DFT results

| formula | method | thermodynamic supersaturation [eV] |
|---|---|---|
| CuAlO2, doped with 10^17.5 cm⁻³ Mg, grown at 1100 °C with anion share 1 and copper share 1 | VASP (PBEsol with hybrid band edges) | -0.874 |